DFT results

When an antipolar o-Hf0.5Zr0.5O2 (210) film (Pbca, freestanding, 8 cation layers thick) (indices in the a, b, c = 10.0, 5.2, 5.1 Å setting, Hf/Zr alternating plane by plane, after adsorption of 3 H2O per side per 73 Å² cell) is calculated with r2SCAN+rVV10 (remark: not checked against measurements), the surface stress fxx (x along the 5.06 Å cell edge, tensile > 0) is -1.24 N/m, the surface stress σs perpendicular to the 5.06 Å cell vector (negative if compressive) is 0.54 N/m and the magnitude of the surface stress fxy (x along the 5.06 Å cell edge) is 0.02 N/m.